When a Ga atom (neighbours O at 1.86, 1.88, 1.88 and 1.94 Å; nearest metal Ga at 3.04 Å; 3.99 Å from the defect) at an O vacancy with one H 3.6 Å away (charge 0; as H on metal; the missing O was bonded to 1 Ga and 3 Zn; the metals nearest to the vacant site are Zn at 1.4 Å, Ga at 1.8 Å, Ga at 3.2 Å, Zn at 3.4 Å and Ga at 3.6 Å) in amorphous In-Ga-Zn-O (In:Ga:Zn = 1:3:2) is calculated with DFT (r2SCAN) (remark: not checked against measurements; a learned potential made the glass; this method's Ga and In couplings were 30 to 70% too small in two measured radicals; the isotropic part lacks core polarization; this form is never the stable one in HSE06), the isotropic ⁶⁹Ga hyperfine interaction A_iso is 50.7 MHz, the smallest-magnitude principal value of the ⁶⁹Ga hyperfine tensor is 48.7 MHz, the principal ⁶⁹Ga hyperfine coupling constant of intermediate magnitude is 49.2 MHz and the ⁶⁹Ga HFC tensor principal value of greatest magnitude is 54.0 MHz.

When a Ga atom (neighbours O at 1.89, 1.89 and 1.91 Å; H at 1.56 Å; nearest metal Ga at 2.78 Å; 1.56 Å from the defect) at an O vacancy holding one H (charge 0; as H on metal; the missing O was bonded to 1 Ga and 2 Zn; nearest metals Ga at 1.7 Å, Zn at 2.8 Å, Zn at 2.8 Å, In at 3.0 Å and In at 3.6 Å) in underdense amorphous InGaZnO4 of density 4.75 g/cm³ is calculated with HSE06 on r2SCAN geometries (remark: not checked against measurements; a learned potential made the glass; this method's Ga and In couplings were 30 to 70% too small in two measured radicals; the isotropic part lacks core polarization; this form is never the stable one in HSE06), the isotropic ⁶⁹Ga hyperfine interaction A_iso is 14.4 MHz, the smallest-magnitude principal value of the ⁶⁹Ga hyperfine tensor is 12.3 MHz, the principal ⁶⁹Ga hyperfine coupling constant of intermediate magnitude is 12.9 MHz and the ⁶⁹Ga HFC tensor principal value of greatest magnitude is 18.1 MHz.